Computed values

V2N [P-31m], interstitial F, under 1 bar each of HF and H2, if no compound forms by r2SCAN meta-GGA (remark: not checked against measurements) -> log₁₀ ceq (dissolved F atoms per host atom, T = 100 °C) -33.2, log₁₀ ceq (dissolved F atoms per host atom, T = 400 °C) -20.8, log₁₀ ceq (dissolved F atoms per host atom, T = 800 °C) -14.9
α-quartz SiO2(10-10) with 7.6 vicinal silanols per nm², band of the Si-O stretch of OH bonded to Si (the lower in wavenumber of 2 such; 5 modes per cell), 1.3 nm² cell by r2SCAN+rVV10 (remark: such values missed their lab check in r2SCAN+rVV10) -> intensity-weighted band center in the harmonic approximation 897 cm⁻¹, harmonic freq. (deuterated, H → D) 890 cm⁻¹
decomposition of SiCl4* to SiCl3* + Cl* on the Ni/Si termination of NiSi(111) in the presence of preadsorbed nickel (7.8 atoms/nm²), 1.16 nm² cell by harmonic transition-state theory on r2SCAN+rVV10//rev-vdW-DF2 (remark: the same calculation in rev-vdW-DF2 missed its lab check on clean surfaces' barriers; DFT didn't follow the whole path; may be too fast, as any rise to the separated fragments isn't counted) -> log10 k_fwd (s⁻¹) at 200 °C 11.3, log10 k_fwd (s⁻¹) at 300 °C 11.5, log10 k_fwd (s⁻¹) at 400 °C 11.6, log10 of the reaction probability per incident gas molecule at 300 °C 0.0
amorphous Ga-Zn oxide (Ga:Zn = 1:2), O atom (bonded to 2 Ga and 1 Zn; 2.92 Å from the defect) at interstitial H (charge -1; as H on metal; nearest metals Zn at 1.6 Å, Zn at 1.7 Å, Ga at 2.5 Å, Zn at 2.9 Å and Zn at 2.9 Å) by r2SCAN meta-GGA (remark: not checked against measurements; a learned potential made the glass; usually not the lowest form at this charge; includes a lasting rearrangement of the glass; without the cell's charged background, about 0.2 eV higher per unit of positive charge; with the core hole its sign may differ) -> O 1s binding energy shift in the initial-state approximation, relative to the O mean in the pristine film 0.12 eV, ΔEB(O 1s, initial state) with respect to the same site in the defect-free cell 0.18 eV